* V_As near the Al2O3/As-terminated In0.5Ga0.5As(001) interface, interface 1, upper (001) surface of In0.5Ga0.5As, As-terminated, adjoining Al2O3: site 3.8 Å within In0.5Ga0.5As, bonded to 2 Ga + 2 In: TASK (remark: one site in one model; the defect moves or rebonds away from this site; includes a wider rearrangement of the stack; not converged with the cell's size; the same calculation in HSE06 missed its lab check) (-1/-3) charge transition level above the VBM of In0.5Ga0.5As 0.28 eV
* P vacancy point defect near the junction of InP(001) and In0.5Ga0.5As lattice-coherent with it in the plane, InP side of interface 1, depth 2.3 Å, 4 In first neighbours: HISS (remark: one site in one model; a metastable level in HSE06; the same calculation in HSE06 missed its lab check) (+3/+2) charge transition level above the VBM of In0.5Ga0.5As 0.14 eV, (0/-1) charge transition level above the VBM of In0.5Ga0.5As 0.76 eV